Calculated properties

Q: What does r2SCAN+rVV10 give for Nb3I7Cl (No. 156)?
A: The hole mass (in the ab plane) is 1.5 m_e.

Q: What does r2SCAN+rVV10 give for C10H28Cl4N4O4 (No. 2)?
A: The hole mass (at 8° from [110]) is 4.7 m_e, the hole mass (at 17° from [01−1]) is 15 m_e and the hole mass (at 12° from [10−1]) is 25 m_e.